Simulation summary

rhombohedral TiBiFe2O6 [R3], +2.4% uniaxial strain along [1-100] by HSE06 (remark: not the ground state) => magnetization M 0.9 μB per atom
Pd4GeV [P-6m2] by LDA (remark: doubtful: it includes the strain energy of another functional's geometry) => formation enthalpy -0.2 eV/atom
MoReS2Te2, two-dimensional crystal, +1.2% uniaxial strain along a shortest lattice vector by PBEsol => a 3.280 Å, unit cell dimension b 5.717 Å, average nearest-neighbour interatomic distance 2.484 Å, distance between the outermost atomic planes 3.584 Å, shortest Mo–neighbor distance in the first coordination shell 2.397 Å, d_max from Mo to its first coordination shell 2.466 Å
monoclinic CdCuF3 [P2/m], on the lattice of CaCuF3 by HSE06+D3(BJ) => theoretical electronic band gap 2.4 eV
Dion–Jacobson CsCa2Nb3O10 [P4/mmm] by PBEsol => electron effective mass 0.44 m0
monoclinic Al3As2PO12 [C2] by PBE (remark: doubtful) => harmonic mean of the directional hole effective masses 8.196 m0
Hf2ZrTaSe8, two-dimensional crystal, +1% uniaxial strain in its plane, at right angles to a shortest lattice vector by PBEsol => workfunction 5.1 eV
tetragonal VFe2Co [P4/mmm], +1.5% uniaxial strain along [100] by PBE (remark: doubtful) => magnetization M 1.1 μB per atom
tetragonal Zr3HfO8 [P-4m2] by PBE => volume 11 Å³/atom
PdNi [P-6m2], +1.5% biaxial strain in the (10-10) plane, other dimensions held by MEAM (force field) => strain-induced change in total energy 7.248 meV per atom, average in-plane stress (tensile positive) 5.609 GPa
trigonal In2GaP3 [P3m1] by PBE => a 4.108 Å, lattice parameter c 10.09 Å, ρ_calc 4.417 g/cm3, average nearest-neighbour interatomic distance 2.479 Å
rock-salt bismuth monoselenide, at 3 GPa by PBEsol => electronic DOS in a window of about ±0.2 eV centered on the Fermi energy 0.682 states/eV per atom, mean Fermi velocity ⟨v_F⟩ 10.42 10⁵ m/s
InGa2N3 [I-4m2], -2% biaxial strain in the (001) plane by CHGNet 0.3.0 (machine-learned potential) (remark: without LO-TO splitting) => maximum zone-center phonon frequency (no LO-TO splitting) 590 1/cm
rhombohedral SnGeSb2Te5 [R3m], -3.6% biaxial strain in the (0001) plane, other dimensions held by vdW-DF-cx => theoretical electronic band gap 0.0 eV
monoclinic Ni4Mg3Si3 [Pm] by LDA => theoretical electronic band gap 0.0 eV
InAl3O6 [R-3], R-3 order with 50% unlike pairs by MACE-MPA-0 (machine-learned potential) => compression modulus 206 GPa
hexagonal MoReTe4 [P-6m2] by PBE+D3(BJ) => formation enthalpy 0.0 eV/atom
rhombohedral TiSi3C4 [R3m] by PBEsol (remark: without LO-TO splitting) => maximum zone-center phonon frequency (no LO-TO splitting) 853 1/cm
tetragonal Nd2NiO4 [I4/mmm] by PBE+U (remark: not the ground state) => magnetization M 1.0 μB per atom
BiSi2TaO8 [I-4m2] by PBE => a 6.868 Å, lattice parameter c 6.018 Å, ρ_calc 6.717 g/cm3, average nearest-neighbour interatomic distance 1.749 Å
MoSTe, two-dimensional crystal by LDA => theoretical electronic band gap 1.0 eV
trigonal rubidium hexafluorostannate [P-3], +5.4% shear strain between [0001] and [1-100] by LDA => strain-induced change in total energy 2.923 meV per atom, τ_shear 1.036 GPa
monoclinic GaAl4As5 [Cm], -1% uniaxial strain along [001] by r2SCAN => a 13.30 Å, unit cell dimension b 4.023 Å, lattice parameter c 9.730 Å, ρ_calc 4.038 g/cm3, average nearest-neighbour interatomic distance 2.444 Å, shortest As–neighbor distance in the first coordination shell 2.442 Å
1T-PtSe2 [P-3m1], -2% uniaxial strain along [0001] by rev-vdW-DF2 => min. optical phonon freq. at Γ (imag. as negative) 161.6 1/cm